Calculated properties

We ran PBE+U on CdV₂P₂O₁₀ in Fdd2 and found that its formation energy from the elements is -2.49 eV/atom.
Experiment gives GaS (P63/mmc) a formation enthalpy of -194.1 kJ/mol (298 K). When GaS in Fm-3m is calculated with PBE+D3(BJ), the formation energy from the elements is -0.56 eV/atom.
We ran PBEsol on CuGa₅Se₈ in P-42m and found that its formation energy from the elements is -0.54 eV/atom.
Experiment gives CaF2 (fluorite, Fm-3m) a formation enthalpy of -1219.6 kJ/mol (298 K). We ran vdW-DF on CaF₂ in P4₂/mnm and found that its formation energy from the elements is -4.35 eV/atom.
We ran WC on Co₂PdSi₆ in P-3m1 (remark: doubtful: it includes the strain energy of another functional's geometry) and found that its formation energy from the elements is -0.46 eV/atom.
When PbMgSeTe in R3m is calculated with PET-MAD-S 1.6 (machine-learned potential), the formation energy from the elements is -0.87 eV/atom.
We ran r²SCAN on InGaAlP₃ in P3m1 and found that its formation energy from the elements is -0.51 eV/atom.
We ran PBEsol on AgInS2 in I4/mcm and found that its formation energy from the elements is -0.22 eV/atom.
When Sc₃InAl₂N₆ in Amm2 is calculated with LDA (remark: doubtful: it includes the strain energy of another functional's geometry), the formation energy from the elements is -1.53 eV/atom.
We ran PET-OMat-S (machine-learned potential) on LaPt₃B in P6/mmm and found that its formation energy from the elements is -0.75 eV/atom.
When Ti₂V₂Si₃Ge in Pm is calculated with PET-OMat-S (machine-learned potential), the formation energy from the elements is -0.51 eV/atom.
We ran PBE on Ag₆AlSb in Pmm2 and found that its formation energy from the elements is -0.01 eV/atom.